Calculated properties

1. fluorinated monoclinic HfO2(001), with 7.6 bridging F per nm², surface Hf atom (bonded to 4 O and 2 F, and to O of the adsorbate; 1.0 Å below the adsorbate-free surface's top heavy atom) beside intact adsorbed MeOH, coverage 0.95 per nm²: PBEsol ΔSCF on r2SCAN+rVV10 geometries (remark: its lab check passed, but had no case like this; one of several forms of this termination; the surface is metastable, as it has a lower form; its calibration, in a metal, may not carry over; less sure for a transition metal in a compound) Hf 4f7/2 XPS binding energy referred to the vacuum level of the surface before adsorption and calibrated to a single measured peak 22.30 eV